First-principles data

With rev-vdW-DF2, we obtain for the reaction Ru(EtCp)(dmpd)* → Ru(CH3C(CH)CHC(CH2)CH3)(EtCp)* + H* on Ru(10-15) precovered with 1.2 (EtCp) per nm² (1.69 nm² cell, dmpd: 2,4-dimethylpentadienyl) a C-H bond length in the transition state (breaking bond) of 1.45 Å, an imaginary frequency of the transition state (magnitude, rigid slab) of 836 cm^-1, a total net Bader charge of the adsorbed species in the TS geometry of -0.42 e and a zero-point vibrational energy correction to the forward reaction barrier of -0.10 eV.